Simulation summary

Task: estimate the r2SCAN+U+rVV10 result for MnCo₂O₆ in P-1, No. 2.
Answer: maximum sphere-projected spin moment 2.61 Bohr magnetons